First-principles data

Crystal & Space group & Case & Functional & Remark & Result \\
\hline
c-Si & - & substitutional Al dopant complexed with an interstitial Ni atom, charge 0, spin 1/2, about Cs symmetry, nucleus: Si with 4 Si at 2.34 to 2.45 Å and 1 Ni at 2.38 Å, 2.38 Å from the atom with the most spin, mean of 2 alike & PBEsol on HSE06 geometries & - & spin density integrated over the atom's Voronoi cell 0.012 electrons \\
monoclinic HfO2 & - & Cu-on-Hf substitution, charge -1, spin 1, about C1 symmetry, nucleus: Cu with 6 O at 1.92 to 2.31 Å, part of the defect and with the most spin & r²SCAN on HSE06 geometries & the ground state is unsure & spin density integrated over the atom's Voronoi cell 0.976 electrons \\
4H-SiC & - & Si vacancy complexed with an interstitial O atom, 4H polytype, charge +1, spin 1/2, on the hexagonal site of Si, about Cs symmetry, nucleus: Si with 4 C at 1.87 to 1.90 Å, 4.57 Å from the atom with the most spin, mean of 2 alike & HSE06 & a lower, rearranged state exists & spin density integrated over the atom's Voronoi cell 0.007 electrons; spin-up minus spin-down s occupation in the atom's PAW sphere 0.001 electrons; l = 1 component of the spin population in the atom's PAW sphere 0.003 electrons; atomic d spin population ρd (PAW sphere) 0.001 electrons \\
beta-Si3N4 & #176 & interstitial Ta atom, charge +2, spin 3/2, about S6 symmetry, nucleus: Si with 4 N at 1.73 to 1.74 Å, 5.76 Å from the atom with the most spin, mean of 6 alike & HSE06 & - & spin density integrated over the atom's Voronoi cell 0.001 electrons \\